| compound | symmetry | method | calculated band gap [eV] |
|---|---|---|---|
| rhombohedral Cs2SBr3I3 | #160 | GGA-PBE | 0.83 |